* Hf₃TiS₂Se₆ [C2, #5], freestanding sheet, N = 2 layers: HSE06+D3 computed bandgap energy 0.92 eV
* GaAlAsSb [Pmc2₁, #26]: HSE06 computed bandgap energy 0.89 eV
* Ti₄MoIr₃ (100) surface [I4/mmm, #139], 6.6 Å thick: HSE06 computed bandgap energy 0.00 eV
* cubic barium stannate: HSE06 computed bandgap energy 2.60 eV; vs measured: band gap 3.1 eV (perovskite)